DFT results

When LiNiF4 (lithium nickel fluoride) (Cmmm, No. 65) is calculated with r²SCAN, the density is 3.93 g/cc, the ΔE vs. competing phases is 7 meV atom⁻¹ and the cohesive energy per atom is 4.01 eV/atom.
We ran r²SCAN on Sr2RhIr4B4 (Fmmm) and found that its density is 11.37 g/cc, its ΔE vs. competing phases is 22 meV atom⁻¹, its cohesive energy per atom is 6.28 eV/atom and its total DOS at the Fermi energy is 0.39 per eV per atom.
When MgTi4C2S (R-3m, No. 166) is calculated with r²SCAN, the density is 4.04 g/cc, the ΔE vs. competing phases is 18 meV atom⁻¹, the cohesive energy per atom is 5.82 eV/atom and the total DOS at the Fermi energy is 0.37 per eV per atom.
When TiPN3 (Pmc21, No. 26) is calculated with r²SCAN, the density is 3.34 g/cc and the cohesive energy per atom is 5.49 eV/atom.
We ran r²SCAN+rVV10 on Tl2TeBr6 (Fm-3m, No. 225) and found that its density is 5.78 g/cc, its ΔE vs. competing phases is 16 meV atom⁻¹ and its cohesive energy per atom is 2.46 eV/atom.
We ran r²SCAN on Ge3TeS2 (Pnma, No. 62) and found that its density is 4.49 g/cc, its ΔE vs. competing phases is 69 meV atom⁻¹ and its cohesive energy per atom is 3.46 eV/atom.
We ran r²SCAN+rVV10 on CaNBr (C2/m, No. 12) and found that its density is 3.43 g/cc, its ΔE vs. competing phases is 57 meV atom⁻¹ and its cohesive energy per atom is 4.30 eV/atom.
When Re2Al3Ge (rhenium aluminum germanide) (P4mm, No. 99) is calculated with PBE, the density is 9.99 g/cc, the ΔE vs. competing phases is 39 meV atom⁻¹, the cohesive energy per atom is 5.18 eV/atom and the total DOS at the Fermi energy is 1.01 per eV per atom.
When full-Heusler MnFe2P is calculated with r²SCAN, the density is 7.68 g/cc, the ΔE vs. competing phases is 303 meV atom⁻¹, the cohesive energy per atom is 4.08 eV/atom and the total DOS at the Fermi energy is 0.49 per eV per atom.
When KNaTl2Cl6 (potassium sodium thallium chloride) (R3, No. 146) is calculated with r²SCAN+rVV10, the density is 4.11 g/cc, the ΔE vs. competing phases is 14 meV atom⁻¹ and the cohesive energy per atom is 2.99 eV/atom.
When half-Heusler MgPtSn is calculated with r²SCAN+rVV10, the density is 9.09 g/cc, the ΔE vs. competing phases is -32 meV atom⁻¹, the cohesive energy per atom is 4.51 eV/atom and the total DOS at the Fermi energy is 0.41 per eV per atom.
We ran r²SCAN on MgAuIn intermetallic (F-43m, No. 216) and found that its density is 8.31 g/cc, its ΔE vs. competing phases is -38 meV atom⁻¹, its cohesive energy per atom is 2.97 eV/atom and its total DOS at the Fermi energy is 0.38 per eV per atom.
We ran r²SCAN on Rb4Au7Sn2 (R-3m) and found that its density is 8.22 g/cc, its ΔE vs. competing phases is -24 meV atom⁻¹, its cohesive energy per atom is 2.96 eV/atom and its total DOS at the Fermi energy is 0.25 per eV per atom.
We ran r²SCAN on YIrGa2 intermetallic (Cmcm, No. 63) and found that its density is 9.56 g/cc, its cohesive energy per atom is 5.06 eV/atom and its total DOS at the Fermi energy is 0.596 per eV per atom.
When LiBeP (lithium beryllium phosphide) (P4/nmm, No. 129) is calculated with r²SCAN+rVV10, the density is 1.95 g/cc, the ΔE vs. competing phases is 37 meV atom⁻¹ and the cohesive energy per atom is 3.64 eV/atom. Measurements on it find a density of 1.98 g/cm³ (anti-PbFCl type).
We ran r²SCAN+rVV10 on CaAgI3 (R-3c) and found that its density is 4.67 g/cc, its ΔE vs. competing phases is 56 meV atom⁻¹ and its cohesive energy per atom is 3.11 eV/atom.